Calculated properties

ion-pair production in the gas phase (e + C2H5Br → CH3CHBr⁺ + H⁻ + e) (parent molecule: bromoethane) was studied in CCSD(T)//ωB97X-D3(BJ) (remark: not checked against measurements), where its thermochemical threshold energy at 0 K equals 11.25 eV.
the gas-phase dissociative electron attachment e⁻ + GaMe2(vinyl) → GaMe2 + C2H3⁻ was studied in B2GP-PLYP-D3(BJ)//ωB97X-D3(BJ) (remark: not checked against measurements), where its thermochemical threshold energy at 0 K equals 3.03 eV.
the gas-phase electron-impact dissociative ionization Ir(NH2) + e⁻ → NH2⁺ + Ir + 2e⁻ was studied in ωB97M-V//ωB97X-D3(BJ) (remark: not checked against measurements), where its thermochemical threshold energy at 0 K equals 14.22 eV.
electron-impact dissociative attachment of H2O gas forming OH and H⁻ was studied in CCSD(T)//ωB97X-D3(BJ) (remark: not checked against measurements), where its thermochemical threshold energy at 0 K equals 4.32 eV.
dissociative ionization of gaseous ZrCl3(OSiH3) by electron impact to give ZrCl3, rearranged SiH3O⁺ and 2 outgoing electrons was studied in CCSD(T)//ωB97X-D3(BJ) (remark: not checked against measurements), where its thermochemical threshold energy at 0 K equals 11.97 eV.
the reaction SiF(OH)2(g) + e⁻ → SiF(OH)(g) + OH⁻(g) was studied in ωB97M-V//ωB97X-D3(BJ) (remark: not checked against measurements), where its thermochemical threshold energy at 0 K equals 1.48 eV.
Within CCSD(T)//ωB97X-D3(BJ), electron-impact dissociative attachment of NbO(OH) gas forming Nb(OH) and O⁻ (remark: not checked against measurements; some of this molecule's thresholds have a large triples correction) is found to have a thermochemical threshold energy at 0 K of 6.24 eV.
Within PBE0-D3(BJ)//ωB97X-D3(BJ), the gas-phase dissociative electron attachment e⁻ + HfCp(NMe2)3 → Hf(NMe2)3⁻ + Cp (remark: not checked against measurements) is found to have a thermochemical threshold energy at 0 K of 4.12 eV.